First-principles data

HSE06 on r²SCAN+rVV10 geometries predicts that a stack of 3 WSe2 monolayers arranged AbA, BcB, CaC from bottom to top (stacking read from the bottom up, capitals denote anions, perpendicular displacement field D/ε0, positive from bottom to top, ions clamped) (remark: not checked against measurements) has an out-of-plane electronic polarisability per unit area over ε_0 (gradient of the potential step against field) of 16.50 Å.